DFT results

Compound & Space group & Functional & Calculated VBM–CBM gap [eV] \\
\hline
CuF3 & C2/m, No. 12 & HISS & 4.32 \\